Computed values

AlAgB₄S₈ [C2]
functional: r2SCAN
enthalpy of formation: -0.53 eV/atom

SnP₂Se₆ [C2]
functional: r2SCAN+rVV10
enthalpy of formation: -0.23 eV/atom

CoCs₄O₂I₂ [Immm]
functional: r2SCAN+rVV10
enthalpy of formation: -1.47 eV/atom

NiYTe [P4/nmm]
functional: PBE
enthalpy of formation: -0.58 eV/atom

CrOF₃ [P4₂/mnm]
functional: r2SCAN+rVV10
enthalpy of formation: -2.24 eV/atom

MnMgTe₂ [Pnnm]
functional: r2SCAN+rVV10
enthalpy of formation: -0.76 eV/atom

GdCs₅S₄ [Cmc2₁]
functional: PBE
enthalpy of formation: -1.35 eV/atom

ReW₂B₃ [Cmcm]
functional: r2SCAN
enthalpy of formation: -0.27 eV/atom

elpasolite BiNaCs₂F₆
functional: PBE0
enthalpy of formation: -2.73 eV/atom

VBr₂ [P312]
functional: r2SCAN+U
enthalpy of formation: -1.14 eV/atom
experimental value: VBr2 (P-3m1): formation enthalpy = -365.3 kJ/mol, or -1.262 eV/atom (298 K)

AsIO₆ [R3̄]
functional: r2SCAN+rVV10
enthalpy of formation: -0.58 eV/atom

Li6MgZrO6 [R3]
functional: r2SCAN
enthalpy of formation: -2.50 eV/atom

Ti3BeBO [Cmcm]
functional: PBE
enthalpy of formation: -1.20 eV/atom

CrAgSe₂ [R3m]
functional: r2SCAN
enthalpy of formation: -0.58 eV/atom

IrZrP [P6̄2m]
functional: r2SCAN
enthalpy of formation: -1.19 eV/atom

WCr₂Ba₃O₉ [R3̄m]
functional: r2SCAN+U+rVV10
enthalpy of formation: -2.77 eV/atom